Computed values

- a single W adatom on Cu(100) with Al in a quarter of its top layer: RPBE (remark: not checked against measurements; the adatom is metastable, as it's lower once it enters or rearranges the surface; probably depends on the cell's size; functionals disagree on its spin; the added element's arrangement is assumed) adatom–substrate atom exchange barrier 0.311 eV
- interstitial H in amorphous In-Ga oxide (In:Ga = 1:2), charge -1, with H bonded to Ga at 1.52 Å, and 2.38 Å from the nearest O: DFT (r2SCAN) (remark: a learned potential made the glass; this method's wavenumbers just missed their lab check) ω$_{max}$ of H (harmonic) 2102 cm⁻¹, net atomic charge of H from Bader analysis -0.35 e
- first-formed intermediate en route to Si-N bond rupture when HF attacks SiF$_{3}$-N(SiH$_{3}$)$_{2}$ (a cluster representing silicon nitride) in water, 3 further explicit waters, etchant at 1 mol/L, associative path; at this point: adduct: B3LYP-D4/C-PCM interatomic distance r(Si-N) for the bond to the departing group 1.731 Å
- MoP (space group P$\bar{6}$m2), vacancy-mediated migration of Co, on Mo's site, paired with a vacancy of Mo, rich limits set by the pure elements or spontaneous vacancies, ignoring other compounds: optB86b-vdW on r2SCAN geometries (remark: the same calculation in r2SCAN missed its lab check; diffusion in real samples may be far faster) activation energy of diffusion with equilibrium vacancies, Mo-rich 5.87 eV, activation energy of diffusion with equilibrium vacancies, P-rich 4.50 eV